Calculated properties

Task: estimate the r²SCAN result for a Zr substitutional on Hf complexed with a S substitutional on O in baddeleyite-type HfO$_{2}$ (0 charge state, on the oxygen site with 3 hafnium neighbors between 2.04 and 2.14 Å) (remark: such values missed their lab check).
Answer: O 1s E$_{B}$(defective) − E$_{B}$(pristine) in the initial-state picture for an atom 2.1 Å from the defect centre -0.04 eV, initial-state O 1s core-level binding-energy shift relative to the perfect crystal (single atom 2.2 Å from the defect center, lower value of the 2 inequivalent sites at that distance) -0.07 eV, initial-state O 1s core-level shift (CLS, binding-energy scale) from pristine bulk for one atom in the shell 2.2 Å from the defect center, higher in value of the shell's 2 site classes 0.07 eV, O 1s E$_{B}$(defective) − E$_{B}$(pristine) in the initial-state picture for an atom 2.5 Å from the defect centre 0.14 eV, O 1s E$_{B}$(defective) − E$_{B}$(pristine) in the initial-state picture for an atom 3.1 Å from the defect centre -0.15 eV and O 1s E$_{B}$(defective) − E$_{B}$(pristine) in the initial-state picture for an atom 3.2 Å from the defect centre 0.11 eV